r2SCAN+rVV10 gives a neutral I vacancy in tetragonal CsAuI3 perovskite (I4/mmm) (I-rich) a formation enthalpy of 1.1 eV. r2SCAN gives a neutral O vacancy in MgMoO<sub>6</sub>Ra<sub>2</sub> (Fm-3m) (O-rich) a formation enthalpy of 4.7 eV. r2SCAN gives a neutral Mg vacancy in As<sub>4</sub>In<sub>12</sub>Mg<sub>5</sub>P<sub>20</sub>Si<sub>5</sub>Tl<sub>2</sub> (I-42m) (Mg-rich) a formation enthalpy of 4.0 eV. r2SCAN predicts that a neutral Cu vacancy in AlCuGeP<sub>4</sub>Si (Pc) (Cu-rich) has a formation enthalpy of 1.5 eV. r2SCAN+U gives a neutral O vacancy in Ba<sub>3</sub>Fe<sub>2</sub>O<sub>7</sub> (I4/mmm) (O-rich) a formation enthalpy of 0.4 eV. r2SCAN gives a neutral Si vacancy in La<sub>4</sub>O<sub>13</sub>Si<sub>4</sub> (P-1) (Si-rich) a formation enthalpy of 0.7 eV. r2SCAN+U gives a neutral O vacancy in Ba<sub>7</sub>Cl<sub>4</sub>CoO<sub>21</sub>V<sub>6</sub> (Cmcm) (O-rich) a formation enthalpy of 4.6 eV. r2SCAN gives a neutral Cu vacancy in Na2CuP (Cmcm) (Cu-rich) a formation enthalpy of 1.5 eV.